Simulation summary

When AgAu₇Sn₈Sb₈ (silver gold tin antimonide) (space group P1, no. 1) is calculated with PET-MAD-S 1.6 (machine-learned potential) (remark: doubtful: the cell and its end members may not have kept one structure), the mixing energy relative to AuSnSb and AgSnSb in the Pbca structure is 5.997 meV atom⁻¹.